{"formula": "WAl5", "sg": "P6322", "case": "Sb substituting for W, 1 in 8", "xc": "LDA", "remark": "doubtful: it includes the strain energy of another functional's geometry", "substitution energy [eV]": 3.67}
{"formula": "K2Li4LuScSb4", "sg": "C2/m", "xc": "PBEsol", "ρ [g cm⁻³]": 4.395, "avg. NN distance r_NN [Å]": 2.889, "a-axis lattice constant [Å]": 18.47, "unit-cell parameter b [Å]": 4.616, "lattice parameter c [Å]": 7.992, "β (conventional cell) [deg]": 115.6}
{"formula": "Cs2RbNbOF5", "sg": "I4mm, tetragonal", "case": "(100) slab, 6.6 Å film", "xc": "HSE06", "remark": "doubtful: it includes the strain energy of another functional's geometry", "surface energy per unit area [J m-2]": 0.23}
{"formula": "Sc2GeS", "sg": "R-3m, rhombohedral", "case": "N_S defect, 1 in 7", "xc": "PBEsol", "density of electronic states g(E) within roughly 0.4 eV on either side of the Fermi level [states/eV per atom]": 0.436}
{"formula": "Ta3MoAs3P", "sg": "Cm, monoclinic", "case": "(010) slab, 8.4 Å film", "xc": "PBEsol", "surface energy per unit area [J m-2]": 2.59}
{"formula": "RbNiInCl6", "sg": "P312, trigonal", "xc": "PBEsol", "remark": "without LO-TO splitting", "highest optical phonon frequency at Γ [cm⁻¹]": 274}
{"formula": "PdAl4Si", "sg": "R-3m", "xc": "PBEsol", "remark": "doubtful", "density of electronic states g(E) within roughly 0.4 eV on either side of the Fermi level [states/eV per atom]": 0.341}
{"formula": "Ni2Zn3Ge", "sg": "Fd-3m, cubic", "case": "Pt_Ni defect, 1 in 8", "xc": "HSE06", "substitution energy [eV]": -0.49}
{"formula": "ZrNiAuAl", "sg": "P-6m2, hexagonal", "case": "Pd_Ni defect, 1 in 8", "xc": "LDA", "density of electronic states g(E) within roughly 0.4 eV on either side of the Fermi level [states/eV per atom]": 0.490}
{"formula": "Ca2PdZn4Si3", "sg": "P-4m2, tetragonal", "case": "Al_Zn defect (site 1 of 3), 1 in 12", "xc": "PBEsol", "remark": "doubtful: it relaxed to a cell whose proportions differ from the given one's by over 8%", "density of electronic states g(E) within roughly 0.4 eV on either side of the Fermi level [states/eV per atom]": 0.298}
{"formula": "Ti4InSnC2", "sg": "P-6m2, hexagonal", "case": "Zn_In defect, 1 in 4", "xc": "HSE06", "density of electronic states g(E) within roughly 0.4 eV on either side of the Fermi level [states/eV per atom]": 0.296}
{"formula": "Fe2Pt2PdNi3", "sg": "C2/m, monoclinic", "xc": "r2SCAN", "density of electronic states g(E) within roughly 0.4 eV on either side of the Fermi level [states/eV per atom]": 0.642, "spin polarisation in the vicinity of the Fermi level [%]": -59.06, "largest single-site spin moment (m_max) [Bohr magnetons]": 3.417}